{"formula": "Lu7Ta8SbO32", "sg": "C2", "xc": "r²SCAN", "enthalpy of formation [eV per atom]": -3.37}
{"formula": "HgCdPI", "sg": "Pmma", "xc": "r²SCAN+rVV10", "crystallographic density D_x [g/cm3]": 6.26, "decomposition energy ΔE_d (compound minus competing phases) [meV per atom]": 33, "cohesive energy per atom [eV per atom]": 2.08}
{"formula": "K2Sn2S3", "sg": "P2_1/c", "xc": "r²SCAN+rVV10", "crystallographic density D_x [g/cm3]": 3.41, "decomposition energy ΔE_d (compound minus competing phases) [meV per atom]": 38, "cohesive energy per atom [eV per atom]": 3.49}
{"formula": "Ni7CoTa16O48", "sg": "C2/m", "xc": "r²SCAN+U", "largest local moment [μ_B]": 2.62, "saturation magnetisation μ_0M_s [T]": 0.01, "energy change from FM to the most stable non-FM ordering [meV per magnetic atom]": -4}
{"formula": "Li3Cu8", "sg": "P-1", "case": "(-211) surface", "xc": "r²SCAN", "surface energy per unit area [J/m²]": 1.23}
{"formula": "ZnInAlO4", "sg": "Cmcm", "case": "Ti-on-Al substitution", "xc": "a hydrogen-like model (on r²SCAN's band mass)", "remark": "a hydrogen-like estimate", "E_C − E_D (HSE06) [eV]": 0.03, "deepest defect level from the nearest band edge (HSE06) [eV]": 0.03}
{"formula": "CaRh3Si2", "sg": "Imma", "xc": "r²SCAN", "crystallographic density D_x [g/cm3]": 7.06, "decomposition energy ΔE_d (compound minus competing phases) [meV per atom]": -19, "cohesive energy per atom [eV per atom]": 5.62, "N(E_F) [per eV per atom]": 0.34}
{"formula": "Ta3GaC(011) surface", "sg": "Cmcm", "xc": "r²SCAN", "surface energy per unit area [J/m²]": 2.75}
{"formula": "ordered Hg0.25Cd0.75Te(100) surface", "sg": "P-43m", "case": "same facet, different termination", "xc": "r²SCAN+rVV10", "surface energy per unit area [J/m²]": 0.44}
{"formula": "SrAu2S2", "sg": "I4_1/amd", "xc": "r²SCAN", "modulus of rigidity [GPa]": 14, "Young's modulus [GPa]": 37}
{"formula": "V3Ga2N", "sg": "P4_132", "xc": "r²SCAN+rVV10", "r2SCAN full-QHA average linear CTE at 300 K [ppm/°C]": 8.9, "degree of cancellation of the positive thermal expansivity contribution by negative-γ phonon modes at T = 300 K (r2SCAN meta-GGA) [%]": 0.00}
{"formula": "Ca3HoPd4", "sg": "Im-3m", "xc": "r²SCAN", "enthalpy of formation [eV per atom]": -0.74}